First-principles data

At the r²SCAN+rVV10 level, the band of the symmetric C-H stretch of CH3 bonded to N (5 modes per cell) at the reacting site after the step O-H* + Hf(NMe2)4 → O-Hf(NMe2)3* + HNMe2 on AlN(10-10) with OH and H coadsorbed one per site on all first-layer Al and N atoms respectively (0.9 nm² cell) (remark: noisy force constants; the product may have lower forms) shows a k∥ (Cartesian, interatomic, along the bond) of 26.6 eV/Å².